Calculated properties

tetragonal Ag3In (I4/mmm), Ga dopant on an In site (Ga_In), 20% Ga
functional: r2SCAN
average distance from the dopant site to its 12 nearest neighbors: 2.911 Å
lattice volume change on a per-atom basis: -1.363 %

hcp Mg (P63/mmc), Ag substituting for Mg, 1 in 36
functional: r2SCAN
average distance from the dopant site to its 12 nearest neighbors: 3.095 Å
lattice volume change on a per-atom basis: -1.496 %

BaMg6Ag2 (P4/mmm), In substituting for Mg (site 2 of 3), 8.33% In
functional: r2SCAN
average distance from the dopant site to its 12 nearest neighbors: 3.195 Å
lattice volume change on a per-atom basis: -0.076 %

cubic Yb4Os7Ge6 (Im-3m), La dopant on an Yb site (La_Yb), 1 in 8
functional: r2SCAN
remark: doubtful
average distance from the dopant site to its 12 nearest neighbors: 3.028 Å

orthorhombic NbRh (Pmma), Ni dopant on a Rh site (Ni_Rh) (site 2 of 2), 1 in 12
functional: r2SCAN
remark: doubtful: the cell, or its vacuum, may be too small for this result
average distance from the dopant site to its 12 nearest neighbors: 2.784 Å

monoclinic PtPd3Ni4 (C2/m), Zn dopant on a Pd site (Zn_Pd) (next to 8 Ni and 4 Pd), 1 in 12
functional: r2SCAN
average distance from the dopant site to its 12 nearest neighbors: 2.621 Å

Cu3Au-type Ni3In, Sn dopant on a Ni site (Sn_Ni), 1 in 24
functional: PBEsol
average distance from the dopant site to its 12 nearest neighbors: 2.695 Å
lattice volume change on a per-atom basis: 2.522 %

L12 Pt3Sn, Si dopant on a Sn site (Si_Sn), 25% Si
functional: r2SCAN
average distance from the dopant site to its 12 nearest neighbors: 2.828 Å
lattice volume change on a per-atom basis: -1.563 %

tetragonal Fe3Pt2Ni7 (P-4m2), Co dopant on a Fe site (Co_Fe) (next to 8 Ni and 4 Pt), 16.7% Co
functional: r2SCAN
remark: doubtful: the differences between the cells may be largely numerical noise or rounding
average distance from the dopant site to its 12 nearest neighbors: 2.576 Å

chromium gallium carbide MAX phase, Re dopant on a Ga site (Re_Ga), 1 in 8
functional: r2SCAN
remark: doubtful: the cells may be in different spin or electronic states, so their differences needn't come from the stated change
average distance from the dopant site to its 12 nearest neighbors: 2.795 Å

YRhAl5 (P4/mmm), Cd substituting for Al (12-fold site), 2.5% Cd
functional: r2SCAN
remark: doubtful: the k-mesh, or the interpolation on it, may be too coarse
average distance from the dopant site to its 12 nearest neighbors: 3.036 Å

monoclinic BaHf2O5 (C2/m), Ca dopant on a Ba site (Ca_Ba) (12-fold site), 1 in 6
functional: HSE06
remark: doubtful: the result may have an error that comes from the set-up or the analysis
average distance from the dopant site to its 12 nearest neighbors: 2.858 Å